Simulation summary

With r²SCAN, we obtain for the Li3Ni4Ge2(0001) surface [P-3m1, #164] a work function Φ of 2.58 eV. With an optimally tuned hybrid with spin-orbit coupling, we obtain for SrCu2GeSe4 [Ama2] a computed energy gap of 2.08 eV. With r²SCAN, we obtain for the MnCo5Ga6(100) surface [Immm, #71] an E_surf of 1.36 J m-2. Calculations on CdGa4As4S [R3m, #160] with the study of doping limits (r²SCAN, against HSE06's band edges) yield an n-type Fermi-level pinning position below the conduction band edge of -0.184 eV and a p-type pinning level E_pin − E_VBM of -0.23 eV. Calculations on Ca5Ga2Bi6 [Pbam, #55] with r²SCAN+rVV10 yield a theoretical density of 6.72 g cm⁻³, an energy above the convex hull of competing phases of -5 meV per atom, a cohesive energy per atom of 3.24 eV per atom and an electronic density of states at the Fermi level N(E_F) of 0.16 per eV per atom. With r²SCAN, we obtain for La2Te4O11 [C2/c, #15] an enthalpy of formation of -1.98 eV per atom. In the lab, La2Te4O11 (C2/c) shows a formation enthalpy of -3116.5 kJ/mol, or -1.9 eV/atom (298.15 K, solution calorimetry). Calculations on the Zr2CuGe4(111) surface [Cmcm, #63] with r²SCAN yield a work function Φ of 4.23 eV. Calculations on a neutral missing magnesium atom in Mg3BiSb [P3m1, #156] with r²SCAN+rVV10 yield a change in net spin moment caused by a single vacancy of 0.00 μ_B.